Calculated properties

tantalum niobium germanide Ta2NbGe6 in C222 by MACE-MPA-0 (machine-learned potential) → volume 16.2 Å³/atom